We ran optB86b-vdW on a bilayer of H-MoSTe (S-Mo-Te from the bottom) sliding from AbA BaB to AbA CbC stacking (sites lettered from the bottom, anions in capitals) (remark: not checked against measurements; rough, as the gap is nearly or fully closed; sensitive to the choice of valence shells) and found that its interlayer binding energy Eb (AbA BaB stacking) is 26.74 meV/Å², its barrier height ΔE for sliding out of the AbA BaB registry is 29.42 meV per unit cell, its activation energy per unit area for sliding away from the AbA BaB registry is 3.048 meV/Å², its lateral sliding barrier from the AbA CbC-stacked structure is 5.00 meV per unit cell and its maximum interlayer shear stress for sliding out of AbA BaB stacking is 633 MPa.